Computed values

PBEsol on HSE06 bands+SOC gives BeO (beryllium monoxide) in P4_2/mnm, no. 136 (biaxially strained by +2.4% in the (001) plane) an electron mobility at 300 K (mean over directions) of 408.7 cm²/(V s), an electron mobility at 300 K (in the strained plane, on average) of 397.4 cm²/(V s) and an electron mobility at 300 K (normal to the strained plane) of 431.2 cm²/(V s).